Calculated properties

orthorhombic intermetallic TiRhPdCu (Pmmm, no. 47)
functional: r2SCAN+SOC
density of electronic states g(E) within roughly 0.4 eV on either side of the Fermi level: 0.374 states/eV per atom

tetragonal CaRhGe<sub>3</sub> (calcium rhodium germanide) (I4mm, no. 107), Cd dopant on a Ca site (Cd<sub>Ca</sub>), 1 in 5
functional: DFT (LDA)
density of electronic states g(E) within roughly 0.4 eV on either side of the Fermi level: 0.377 states/eV per atom

Fe3Pt2Ni3 (P4mm), Ga substituting for Fe (next to 6 Fe, 2 Ni and 4 Pt), 1 in 12
functional: DFT-r2SCAN
density of electronic states g(E) within roughly 0.4 eV on either side of the Fermi level: 0.700 states/eV per atom
spin polarization ratio near the Fermi energy: -61.44 %
total magnetization of the cell: 45.41 μ_B
largest single-site spin moment (m<sub>max</sub>): 3.262 μ_B

tetragonal nickel aluminum oxide (I4<sub>1</sub>/amd, no. 141), Rh dopant on an Al site (Rh<sub>Al</sub>), 1 in 8
functional: DFT (LDA)
density of electronic states g(E) within roughly 0.4 eV on either side of the Fermi level: 0.458 states/eV per atom
spin polarization ratio near the Fermi energy: -93.19 %
total magnetization of the cell: 7.998 μ_B
largest single-site spin moment (m<sub>max</sub>): 1.524 μ_B

monoclinic NiCoIr<sub>2</sub>Al<sub>3</sub>Sc (Cm, no. 8)
functional: DFT-PBEsol
density of electronic states g(E) within roughly 0.4 eV on either side of the Fermi level: 0.412 states/eV per atom
Sc<sub>4</sub>Ir<sub>2</sub>CoNi–Al<sub>4</sub>Ir<sub>2</sub>CoNi mixing energy (R-3m endmembers as reference): 1.306 meV atom⁻¹

rhombohedral intermetallic Ca<sub>2</sub>RhAl<sub>3</sub> (R-3m, no. 166), neutral Rh vacancy (V<sub>Rh</sub>), 24-atom cell
functional: DFT-r2SCAN
density of electronic states g(E) within roughly 0.4 eV on either side of the Fermi level: 0.480 states/eV per atom

HfPo (P63/mmc)
functional: DFT-HSE06
density of electronic states g(E) within roughly 0.4 eV on either side of the Fermi level: 0.326 states/eV per atom

monoclinic Ga<sub>5</sub>InN<sub>3</sub>PAs<sub>2</sub> (Cm, no. 8)
functional: DFT-r2SCAN
density of electronic states g(E) within roughly 0.4 eV on either side of the Fermi level: 0.115 states/eV per atom
In<sub>6</sub>N<sub>3</sub>PAs<sub>2</sub>–Ga<sub>6</sub>N<sub>3</sub>PAs<sub>2</sub> mixing energy (P31m endmembers as reference): 73.16 meV atom⁻¹

cubic intermetallic InAu<sub>3</sub> (Fm-3m, no. 225)
functional: rSCAN
density of electronic states g(E) within roughly 0.4 eV on either side of the Fermi level: 0.269 states/eV per atom

tetragonal ordered Zr<sub>3</sub>In<sub>0.75</sub>Ga<sub>0.25</sub> (P4/mmm, no. 123), neutral antisite In on the Zr sublattice (In<sub>Zr</sub>) (site 2 of 5), 32-atom cell
functional: DFT-r2SCAN
density of electronic states g(E) within roughly 0.4 eV on either side of the Fermi level: 0.853 states/eV per atom

tetragonal Cu<sub>2</sub>AgSbTe<sub>4</sub> (I-42m, no. 121), neutral Sb vacancy (V<sub>Sb</sub>), 40-atom cell
functional: HISS
density of electronic states g(E) within roughly 0.4 eV on either side of the Fermi level: 0.287 states/eV per atom

rhombohedral Mn<sub>3</sub>Ge (manganese germanide) (R-3m, no. 166)
functional: DFT-r2SCAN
density of electronic states g(E) within roughly 0.4 eV on either side of the Fermi level: 0.748 states/eV per atom
spin polarization ratio near the Fermi energy: -32.99 %
Hill shear modulus: 79.73 GPa
modulus of elasticity (Hill average): 195.6 GPa
elastic stiffness c11: 241.6 GPa
elastic stiffness c12: 66.74 GPa